Task: estimate the HSE06 result for the (010) Mo3Nb2Ti surface in Cmm2, no. 35 (6.8 Å thick film).
Answer: work function Φ 4.73 eV

Q: What does HSE06 give for the (110) Hf3MnN surface in Cmcm, no. 63 (12.4 Å thick film) (remark: doubtful: this k-mesh is coarse for a metal)?
A: The work function Φ is 3.20 eV.

Q: What does r2SCAN give for the (010) Cu2NiO3 surface in Pmmn, no. 59 (18.7 Å thick film) (remark: not the ground state; doubtful)?
A: The work function Φ is 4.78 eV.

Q: What does r2SCAN give for the (100) In3Ru surface in Pnma, no. 62 (3.6 Å thick film)?
A: The work function Φ is 3.53 eV.

Q: What does HSE06 give for the (101) surface of ZrTa2Al4 in I4/mmm (8.4 Å film)?
A: The work function Φ is 4.50 eV.

Task: estimate the optB88-vdW result for the (0001) Rh3Ta surface in P63/mmc, no. 194 (6.6 Å thick film).
Answer: work function Φ 5.16 eV

Q: What does AM05 give for the (110) CuInSn2 surface in P4/mmm, no. 123 (6.8 Å thick film)?
A: The work function Φ is 3.96 eV.

Task: estimate the PBEsol result for the (010) Ni3Sb2Sn2 surface in Cm, no. 8 (6.0 Å thick film).
Answer: work function Φ 4.53 eV

Q: What does LDA give for the (110) BaInSr surface in F-43m, no. 216 (14.4 Å thick film)?
A: The work function Φ is 2.89 eV.

Task: estimate the rMS-RPBEl result for the (100) CaCu4Zn4 surface in I4/m, no. 87 (8.2 Å thick film) (remark: doubtful: the cells may differ in a second way, such as a distortion that only some of them made, so their differences needn't come from the stated change).
Answer: work function Φ 3.58 eV

Task: estimate the r2SCAN result for the (110) Au4Sc5Zr surface in P4/mmm, no. 123 (9.4 Å thick film).
Answer: work function Φ 3.56 eV

Q: What does r2SCAN give for the (11-20) CN3Nb2V2 surface in P3m1, no. 156 (5.8 Å thick film)?
A: The work function Φ is 3.83 eV.

Q: What does r²SCAN+D3(BJ)-ATM give for the (010) Mg2ScSn3 surface in Cmmm, no. 65 (21.4 Å thick film)?
A: The work function Φ is 3.79 eV.

Q: What does r2SCAN give for the (101) Al4Fe5W surface in P4/mmm, no. 123 (11.3 Å thick film)?
A: The work function Φ is 4.24 eV.

Q: What does PBEsol+SOC give for the (001) plutonium monoantimonide surface in Fm-3m, no. 225 (15.3 Å thick film)?
A: The work function Φ is 3.95 eV.

Q: What does r2SCAN give for the (100) As2GdNi4 surface in P42/mnm, no. 136 (7.2 Å thick film)?
A: The work function Φ is 4.69 eV.

Q: What does optB88-vdW give for the (010) RhSnY2 surface in P21/m, no. 11 (5.8 Å thick film)?
A: The work function Φ is 3.54 eV.

Q: What does r2SCAN give for the (100) Rh2ScSi surface in I4/mmm, no. 139 (8.2 Å thick film)?
A: The work function Φ is 3.87 eV.

Q: What does rMS-RPBEl give for the (010) Mo4V surface in C2/m, no. 12 (8.7 Å thick film)?
A: The work function Φ is 4.41 eV.

Task: estimate the HSE06 result for the (0001) surface of Fe7Co2 in P-3m1 (7.3 Å film) (remark: doubtful: the cells may be in different spin or electronic states, so their differences needn't come from the stated change).
Answer: work function Φ 3.73 eV

Q: What does r²SCAN+SOC give for the (110) Mo3Nb2Ta surface in P4/mmm, no. 123 (9.0 Å thick film)?
A: The work function Φ is 4.50 eV.

Q: What does SOGGA give for the (100) surface of YRu2CP in Cmcm (7.5 Å film)?
A: The work function Φ is 4.06 eV.

Task: estimate the r2SCAN result for the (110) surface of ScZr5Zn4 in P4/mmm (9.2 Å film).
Answer: work function Φ 3.84 eV

Task: estimate the r2SCAN result for the (11-20) As2Au2BaCa surface in P-3m1, no. 164 (11.1 Å thick film) (remark: doubtful).
Answer: work function Φ 3.49 eV

Q: What does PBEsol give for the (110) NPtV3 surface in C2/m, no. 12 (10.6 Å thick film)?
A: The work function Φ is 3.88 eV.

Task: estimate the r2SCAN result for the (010) surface of Y6BSe3S2 in C2/m (5.9 Å film).
Answer: work function Φ 2.58 eV

Task: estimate the r²SCAN+SOC result for the (11-20) C2Hf2NZr surface in P3m1, no. 156 (8.1 Å thick film).
Answer: work function Φ 3.25 eV

Task: estimate the r2SCAN result for the (110) surface of MoPt2 in Immm (9.0 Å film).
Answer: work function Φ 5.28 eV

Q: What does r2SCAN give for the (110) MoSi2W surface in P4mm, no. 99 (8.9 Å thick film)?
A: The work function Φ is 4.50 eV.

Task: estimate the PBEsol result for the (110) AgCoCu surface in C2/m, no. 12 (10.1 Å thick film).
Answer: work function Φ 4.23 eV

Task: estimate the r2SCAN result for the (11-20) Ge2HgS2 surface in R-3m, no. 166 (7.1 Å thick film).
Answer: work function Φ 4.38 eV

Q: What does r²SCAN+SOC give for the (100) surface of BaAuIn2Ge in I4mm (9.3 Å film)?
A: The work function Φ is 3.65 eV.